CdAl<sub>2</sub>HfO<sub>6</sub> (P-6m2, No. 187) / r2SCAN meta-GGA / volume per atom: 12.3 Å^3/atom
ZnAl2SnN4 (Cm) / HSE06 hybrid DFT / volume per atom: 11.8 Å^3/atom